DFT results

- Mg(SeCN)2 [C2/m]: r2SCAN+rVV10 (remark: without LO-TO splitting) maximum zone-center phonon frequency (no LO-TO splitting) 2184 cm⁻¹
- Nb3GaB5 [P-62m]: r2SCAN solar absorption efficiency of a flat surface 32 %, LSPR quality factor −ε′/ε″ (λ = 633 nm) 0.75, reflectance at 633 nm 68 %